| Formula | Case | Theory | Remark | Result |
|---|---|---|---|---|
| Co(acac)2 adsorbed on α-cristobalite SiO2(101) with 4.9 single silanols per nm² | coverage 0.61 × 10¹⁴ cm⁻², molecular state | RPBE-D3//r2SCAN+rVV10 | the same calculation in r2SCAN+rVV10 missed its lab check | adsorption energy (negative if bound) -1.18 eV |
| MeOH adsorbed on amorphous HfO2 with 6.7 F per nm² | coverage 0.84 per nm², intact | r2SCAN+rVV10 | not checked against measurements; one small patch, and a learned potential made the glass; the surface is metastable, as it has a lower form; a bond of the surface opens | adsorption energy (negative if bound) -1.52 eV |
| HCOOH adsorbate on Ru(0001) precovered with ethylcyclopentadienyl at an areal density of 1.3 nm⁻² | 1.59 nm² surface supercell | rev-vdW-DF2 | this method missed its lab check on clean surfaces | adsorption energy (negative if bound) -0.75 eV |
| CH4 adsorbed on Mo(111) | - | optB88-vdW//rev-vdW-DF2 | the same calculation in rev-vdW-DF2 missed its lab check | adsorption energy (negative if bound) -0.20 eV |
| 3-hexyne adsorbed on Si(100)-(2×1), with one Cl on each dimer atom | coverage 0.85 × 10¹⁴ cm⁻², molecular state | ωB97M-V//r2SCAN+rVV10 | not checked against measurements; at best metastable, as a reacted form is lower in r2SCAN+rVV10 | adsorption energy (negative if bound) -0.44 eV |
| C2H6 adsorbed on TiN(111) terminated by a complete O layer on the sites of the next N layer | coverage 1.08 × 10¹⁴ cm⁻², molecular state | rev-vdW-DF2 | not checked against measurements; an idealized termination | adsorption energy (negative if bound) -0.18 eV |
| amorphous Si3N4 with 4.3 NH2 and 4.3 NH per nm², with adsorbed N2H4 | coverage 0.86 × 10¹⁴ cm⁻², molecular state | ωB97M-V//r2SCAN+rVV10 | not checked against measurements; one small patch, and a learned potential made the glass; the surface is metastable, as it has a lower form | adsorption energy (negative if bound) -0.82 eV |
| CH3C(CH2)OH(ads) on Cu(111) | - | optB88-vdW//rev-vdW-DF2 | the same calculation in rev-vdW-DF2 missed its lab check | adsorption energy (negative if bound) -0.67 eV; formation energy (against CH4(g), H2O(g) and H2(g)) 2.64 eV |
| SnEt4 adsorbed on hydroxylated α-Al2O3(0001), with 15.3 bridging OH per nm² | coverage 0.73 × 10¹⁴ cm⁻², molecular state | ωB97M-V//r2SCAN+rVV10 | not checked against measurements | adsorption energy (negative if bound) -0.84 eV |
| RhCl3(ads) on Rh(111) | - | RPBE//rev-vdW-DF2 | the same calculation in rev-vdW-DF2 missed its lab check; some starts fell apart, so it may be short-lived | adsorption energy (negative if bound) -3.10 eV; formation energy (against Rh(s), HCl(g) and H2(g)) -0.87 eV |
| tricarbonyl(1,3-cyclohexadiene)ruthenium adsorbed on Co(0001), with a full layer of H in fcc hollows | coverage 1.19 × 10¹⁴ cm⁻², molecular state | vdW-DF2 | not checked against measurements | adsorption energy (negative if bound) -0.54 eV |
| SiH3(NMe2) adsorbed on bare anatase TiO2(101) | coverage 0.86 × 10¹⁴ cm⁻², molecular state | RPA+rSE@PBEsol//r2SCAN+rVV10 | not checked against measurements | adsorption energy (negative if bound) -1.40 eV |
| RuCp2 adsorbed on Si0.5Ge0.5(100)-(2×1), with one H on each dimer atom | coverage 0.82 × 10¹⁴ cm⁻², molecular state | r2SCAN+rVV10 | not checked against measurements; one random arrangement of the alloy | adsorption energy (negative if bound) -0.55 eV |
| SiCl4 adsorbed on Si-terminated C54-TiSi2(111) precovered with 8.8 Si per nm² | 1.36 nm² cell | RPBE//rev-vdW-DF2 | the same calculation in rev-vdW-DF2 missed its lab check on clean surfaces | adsorption energy (negative if bound) 0.24 eV; change in adsorption energy from the clean surface (positive if weaker) 0.03 eV |
| CF3COOH adsorbed on the clean Si-Co-Si-terminated CoSi2(111) surface | coverage 0.91 × 10¹⁴ cm⁻², molecular state | r2SCAN+rVV10 | not checked against measurements; distant slab atoms move, so it may depend on the cell's size; at best metastable, as a reacted form is lower in r2SCAN+rVV10 | adsorption energy (negative if bound) -1.20 eV |
| CO2 adsorbed on the N termination of epsilon-TaN(10-11) | - | RPBE//rev-vdW-DF2 | the same calculation in rev-vdW-DF2 missed its lab check | adsorption energy (negative if bound) -1.56 eV; formation energy (against H2O(g), CH4(g) and H2(g)) 0.46 eV |